| formula | space group | experiment | method | remark | result |
|---|---|---|---|---|---|
| InBiO4 | Cmcm, orthorhombic | - | PBEsol | doubtful: the gap is so narrow that the bands may be crossed or inverted | theoretical smallest direct gap 0.106 eV |
| CoAlF6 | R-3, rhombohedral | - | PBEsol | - | bulk modulus 33 GPa |
| BaSrS2O8 | R-3, rhombohedral | - | HSE06 | - | elastic Debye temperature 315.6 K |
| Y2Co3Al | R-3m, rhombohedral | - | HSE06 | - | density of states within about 0.2 eV of the Fermi level 0.327 states/eV per atom |
| WMoAl2 | Pm | - | LDA | doubtful: it includes the strain energy of another functional's geometry | formation energy -0.07 eV per atom |
| VPt3 | Pm-3m, cubic | VPt3 (phase not stated): ordered moment 1 μB (for V, 1.7 K, atomically ordered) | rev-vdW-DF2 | - | density of states within about 0.4 eV of the Fermi level 1.064 states/eV per atom; spin polarisation near the Fermi level 65.07 %; largest spin moment on one atom 1.400 μB |
| NaAgF6 | R-3 | - | LDA | - | volume 12.3 Å³ per atom |
| TiAl2 | P2/m | - | HSE06 | - | density of states within about 0.2 eV of the Fermi level 0.351 states/eV per atom |